Sc₆Ge₂SbTe₃ (C2/m) | DFT (r2SCAN) | unscreened plasma energy of free electrons 2.82 eV | least unscreened plasma energy over polarisations 2.53 eV | lowest plasmon 0.66 eV | interband onset 0.61 eV | width of clear window above plasmon 0.00 eV | sunlight absorbed by an opaque piece 58 %
YPt3B (P21/m) | DFT (r2SCAN) | unscreened plasma energy of free electrons 3.37 eV | least unscreened plasma energy over polarisations 2.18 eV | plasmonic quality −ε1/ε2 at 633 nm 0.01 | sunlight absorbed by an opaque piece 44 % | daylight through a 10 nm film 25 % | width of hyperbolic range 0.00 eV
Ta6PtSb (Pm-3) | DFT (r2SCAN) | unscreened plasma energy of free electrons 2.67 eV | lowest plasmon 21.03 eV | sunlight absorbed by an opaque piece 40 % | daylight through a 10 nm film 14 % | mean interband ε2 from 800 to 2500 nm 41
V2RhC (R3m) | DFT (r2SCAN) | unscreened plasma energy of free electrons 4.06 eV | least unscreened plasma energy over polarisations 2.59 eV | lowest plasmon 11.84 eV | plasmonic quality −ε1/ε2 at 633 nm 0.31 | sunlight absorbed by an opaque piece 33 % | daylight through a 10 nm film 14 %
YZr₂Zn₃ (P4/mmm) | DFT (r2SCAN) | unscreened plasma energy of free electrons 2.82 eV | least unscreened plasma energy over polarisations 2.51 eV | lowest plasmon 14.39 eV | sunlight absorbed by an opaque piece 47 % | daylight through a 10 nm film 20 % | width of hyperbolic range 0.00 eV
BaPdIn (C2/m) | DFT (r2SCAN) | unscreened plasma energy of free electrons 3.41 eV | least unscreened plasma energy over polarisations 1.98 eV | lowest plasmon 9.37 eV | plasmonic quality −ε1/ε2 at 633 nm 0.47 | sunlight absorbed by an opaque piece 42 % | daylight through a 10 nm film 39 %
Zr₂NiAl₈ (P4/mmm) | DFT (r2SCAN) | unscreened plasma energy of free electrons 4.47 eV | least unscreened plasma energy over polarisations 3.41 eV | lowest plasmon 16.53 eV | sunlight absorbed by an opaque piece 41 % | daylight through a 10 nm film 24 % | width of hyperbolic range 0.00 eV
LaRhAl₄Si₂ (P4/mmm) | DFT (r2SCAN) | unscreened plasma energy of free electrons 3.78 eV | least unscreened plasma energy over polarisations 3.11 eV | lowest plasmon 15.77 eV | sunlight absorbed by an opaque piece 43 % | daylight through a 10 nm film 21 % | width of hyperbolic range 0.00 eV
Y₃Ru (Cmcm) | DFT (r2SCAN) | unscreened plasma energy of free electrons 2.59 eV | least unscreened plasma energy over polarisations 2.03 eV | lowest plasmon 11.88 eV | sunlight absorbed by an opaque piece 43 % | daylight through a 10 nm film 24 % | width of hyperbolic range 0.00 eV
YZn2Al (Cmcm) | DFT (r2SCAN) | unscreened plasma energy of free electrons 4.59 eV | least unscreened plasma energy over polarisations 4.46 eV | lowest plasmon 13.32 eV | plasmonic quality −ε1/ε2 at 633 nm 0.19 | sunlight absorbed by an opaque piece 39 % | daylight through a 10 nm film 32 %
Sc3NiGa3Sn2 (P-62m) | DFT (r2SCAN) | unscreened plasma energy of free electrons 3.58 eV | least unscreened plasma energy over polarisations 3.01 eV | lowest plasmon 14.54 eV | sunlight absorbed by an opaque piece 46 % | daylight through a 10 nm film 23 % | width of hyperbolic range 0.00 eV
Y₂Au₃Zn₄Ga (P4̄m2) | DFT (r2SCAN) | unscreened plasma energy of free electrons 5.79 eV | least unscreened plasma energy over polarisations 4.43 eV | lowest plasmon 11.95 eV | plasmonic quality −ε1/ε2 at 633 nm 1.1 | sunlight absorbed by an opaque piece 30 % | daylight through a 10 nm film 43 %
Ca₂Pt₄AgSn₃ (P4̄m2) | DFT (r2SCAN) | unscreened plasma energy of free electrons 4.32 eV | least unscreened plasma energy over polarisations 3.70 eV | lowest plasmon 12.06 eV | plasmonic quality −ε1/ε2 at 633 nm 0.67 | sunlight absorbed by an opaque piece 37 % | daylight through a 10 nm film 41 %
Hf₄CuGe₄ (C2/m) | DFT (r2SCAN) | unscreened plasma energy of free electrons 3.25 eV | least unscreened plasma energy over polarisations 2.90 eV | lowest plasmon 18.45 eV | sunlight absorbed by an opaque piece 48 % | daylight through a 10 nm film 24 % | width of hyperbolic range 0.00 eV
Ni₃GaAl₂ (P4/mmm) | DFT (r2SCAN) | unscreened plasma energy of free electrons 7.00 eV | least unscreened plasma energy over polarisations 6.73 eV | lowest plasmon 18.07 eV | sunlight absorbed by an opaque piece 38 % | daylight through a 10 nm film 41 % | width of hyperbolic range 0.00 eV
Pd₂NbGa (P4/mmm) | DFT (r2SCAN) | unscreened plasma energy of free electrons 5.90 eV | least unscreened plasma energy over polarisations 5.38 eV | lowest plasmon 12.38 eV | plasmonic quality −ε1/ε2 at 633 nm 0.38 | sunlight absorbed by an opaque piece 38 % | daylight through a 10 nm film 31 %
Zr₂CuZn (P4/mmm) | DFT (r2SCAN) | unscreened plasma energy of free electrons 3.85 eV | lowest plasmon 14.64 eV | plasmonic quality −ε1/ε2 at 633 nm 0.09 | sunlight absorbed by an opaque piece 43 % | daylight through a 10 nm film 25 % | width of hyperbolic range 0.00 eV
SrPt₆Ga₄ (P6̄m2) | DFT (r2SCAN) | unscreened plasma energy of free electrons 3.79 eV | least unscreened plasma energy over polarisations 3.33 eV | lowest plasmon 12.49 eV | plasmonic quality −ε1/ε2 at 633 nm 0.10 | sunlight absorbed by an opaque piece 41 % | daylight through a 10 nm film 24 %
Y₅MgAg₆ (Immm) | DFT (r2SCAN) | unscreened plasma energy of free electrons 3.73 eV | least unscreened plasma energy over polarisations 3.44 eV | lowest plasmon 11.54 eV | plasmonic quality −ε1/ε2 at 633 nm 0.67 | sunlight absorbed by an opaque piece 36 % | daylight through a 10 nm film 50 %
La₃Ga₈Al₃ (Immm) | DFT (r2SCAN) | unscreened plasma energy of free electrons 3.88 eV | least unscreened plasma energy over polarisations 3.47 eV | lowest plasmon 13.71 eV | plasmonic quality −ε1/ε2 at 633 nm 0.33 | sunlight absorbed by an opaque piece 32 % | daylight through a 10 nm film 16 %
Mg5Au4Ge (P4/mmm) | DFT (r2SCAN) | unscreened plasma energy of free electrons 8.14 eV | least unscreened plasma energy over polarisations 7.09 eV | lowest plasmon 9.39 eV | plasmonic quality −ε1/ε2 at 633 nm 2.5 | sunlight absorbed by an opaque piece 13 % | daylight through a 10 nm film 27 %
BaPd₅In₂ (Immm) | DFT (r2SCAN) | unscreened plasma energy of free electrons 4.00 eV | least unscreened plasma energy over polarisations 3.38 eV | plasmonic quality −ε1/ε2 at 633 nm 0.19 | sunlight absorbed by an opaque piece 40 % | daylight through a 10 nm film 24 % | width of hyperbolic range 0.00 eV
Ti2Pd3Au (P4mm) | DFT (r2SCAN) | unscreened plasma energy of free electrons 3.84 eV | least unscreened plasma energy over polarisations 2.88 eV | lowest plasmon 10.83 eV | sunlight absorbed by an opaque piece 48 % | daylight through a 10 nm film 19 % | width of hyperbolic range 0.00 eV
YScCu₂ (P4/mmm) | DFT (r2SCAN) | unscreened plasma energy of free electrons 5.11 eV | least unscreened plasma energy over polarisations 4.99 eV | lowest plasmon 12.51 eV | plasmonic quality −ε1/ε2 at 633 nm 0.37 | sunlight absorbed by an opaque piece 40 % | daylight through a 10 nm film 49 %